{"formula": "monoclinic BiPb4TlPd2", "sg": "Cc", "case": "(100) surface", "xc": "r2SCAN+rVV10", "E_surf [J/m2]": 0.43}
{"formula": "Zr2ReCu", "sg": "Fm-3m", "case": "(110) surface", "xc": "r2SCAN+rVV10", "E_surf [J/m2]": 2.20}
{"formula": "orthorhombic RhNb", "sg": "Pmma", "case": "(110) surface", "xc": "r2SCAN+rVV10", "remark": "perhaps lowered by a distortion", "E_surf [J/m2]": 2.57}
{"formula": "body-centered cubic vanadium metal", "case": "(110) surface", "xc": "DFT (r2SCAN)", "E_surf [J/m2]": 2.65, "experiment": "V (bcc, Im-3m): mean surface energy = 2.5 J/m²"}